Q: What does DFT-PBE give for AgAl (R-3m, rhombohedral)?
A: The DOS within ~0.2 eV of E_F is 0.357 states/eV per atom.